Simulation summary

Within RPA, on RPBE's structures, the (010) PdAg3 surface (space group Pmm2) (sites: 1) is found to have an E_ads(H) from the RPA of -0.42 eV.
the (10-10) NiSn surface (space group P63/mmc) (slab: large) was studied in RPBE, where its C adsorption energy (RPBE) equals 3.39 eV, its RPBE-calculated adsorption energy E_ads for CH3 equals 0.74 eV and its E_ads(C) − E_ads(CH3) (RPBE) equals 2.65 eV.
Within r2SCAN, Ca9Mg4Sb9 (space group Pbam) is found to have a calculated band-gap energy of 0.00 eV.
AgTeS (space group P213) was studied in r2SCAN+rVV10, where its heat of formation equals -0.04 eV per atom.
When Na2SiO3 (Cmc21) is measured, the density is 2.614 g/cm³. Na2SiO3 (space group Cmc21) was studied in r2SCAN, where its ρ equals 2.67 g/cc, its E_hull (compound itself excluded from the hull) equals -47 meV atom⁻¹ and its cohesive energy equals 5.11 eV per atom.
PbCd2Zn4In8Se20 (space group P1) was studied in r2SCAN+rVV10, where its heat of formation equals -0.68 eV per atom.
In experiments on ZnO (P63mc), the bulk modulus is 141.4 GPa. ZnO (space group Cmmm) was studied in r2SCAN, where its bulk modulus B0 equals 157 GPa.
Mo8GeSi15 (space group P4mm) was studied in r2SCAN, where its bulk modulus B0 equals 217 GPa.
Within r2SCAN, the (110) Li3Ni2Zn8 surface (space group I-43m) (remark: on (110), O next to Li and Ni, H to Ni) is found to have a H2O dissociation barrier relative to the adsorbed molecule at the r2SCAN level of 0.64 eV and a DFT-r2SCAN transition-state energy for bond cleavage in H2O of -0.05 eV.
GeNb2Mo2S8 (space group P21/c) was studied in r2SCAN+rVV10, where its magnetic moment per atom equals 0.00 μ_B/atom.
Within r2SCAN, a neutral vacancy on the nitrogen sublattice in NaBeN (space group I41/acd) (nitrogen-rich environment) is found to have a ΔEf of 4.03 eV.
SrAg2SiSe4 (space group I222) was studied in r2SCAN, where its ε∞ (r2SCAN) equals 6.83.
Within r2SCAN, KYHfS4 (space group Cmcm) is found to have a magnetic moment per atom of 0.00 μ_B/atom.
Within HSE06, HfGe2O6 (space group Pbcn) is found to have a calculated band-gap energy of 4.89 eV.
the (0001) InSn4Te2 surface (space group R-3m) was studied in r2SCAN, where its workfunction equals 4.32 eV.
Within r2SCAN+rVV10, the (301) surface of TlGaTe2 (space group I4/mcm) is found to have a surface formation energy of 0.37 J/m².
Within r2SCAN+rVV10, the (111) Tl2WO4 surface (space group C2) is found to have a surface formation energy of 0.33 J/m².
Within r2SCAN, the (103) CaPd2As2 surface (space group I4/mmm) is found to have a surface formation energy of 0.62 J/m².
Ir2GaAs (space group Pmn21) was studied in r2SCAN+rVV10, where its ρ equals 14.19 g/cc, its E_hull (compound itself excluded from the hull) equals 131 meV atom⁻¹, its cohesive energy equals 5.62 eV per atom and its density of states at the Fermi level equals 0.61 per eV per atom.
Within r2SCAN, the (301) surface of Al8Ge (space group I4/mmm) is found to have a surface formation energy of 0.84 J/m².
Within a learned potential, on a structure that the potential relaxed and DFT didn't, ZnMnN2 (space group P3m1) is found to have an equilibrium volume V0 from ML force field relaxation only (no DFT relaxation) of 9.97 A^3/atom, a MLIP formation energy (MLIP-relaxed structure, no DFT relaxation) of -0.101 eV per atom and an energy relative to competing phases from a machine-learning potential, on a geometry optimized with the potential but not with DFT of 88 meV atom⁻¹.
PtGaSe (space group P21/c) was studied in r2SCAN, where its G equals 59 GPa and its tensile modulus equals 152 GPa.
NdTmO2Te (space group I4mm) was studied in HSE06 (remark: 4f levels left out), where its calculated band-gap energy equals 1.88 eV.
Within r2SCAN, the (010) Ho2AlGe2 surface (space group Immm) is found to have a surface formation energy of 1.17 J/m².
Ag2Mg3Te4 (space group P-43m) was studied in r2SCAN+rVV10, where its magnetic moment per atom equals 0.00 μ_B/atom.
Within r2SCAN, the (11-20) Hf2W3Al surface (space group P63/mmc) is found to have a surface formation energy of 2.71 J/m².
Tl2TaO4 (space group I4/mmm) was studied in r2SCAN, where its cell volume per atom equals 15.5 A^3/atom.
Within r2SCAN, CsAg2VSe2S2 (space group P2) is found to have a cell volume per atom of 31.9 A^3/atom.
TiV3O4 (space group P-4m2) was studied in r2SCAN (remark: the magnetic order is undecided), where its maximum atomic magnetic moment μ_max equals 1.94 μB, its μ_0M_s equals 0.00 T and its absolute DOS spin polarization at EF equals 0.00 %.
Within r2SCAN+rVV10, the (01-13) Sr3TeSe2 surface (space group P-3m1) is found to have a surface formation energy of 0.65 J/m².
Within r2SCAN, LiThAl44Si14 (space group P4/m) is found to have a heat of formation of 0.14 eV per atom.
The (100) surface of Sc2GeO5 (space group P-1) was studied in r2SCAN, where its surface formation energy equals 1.12 J/m².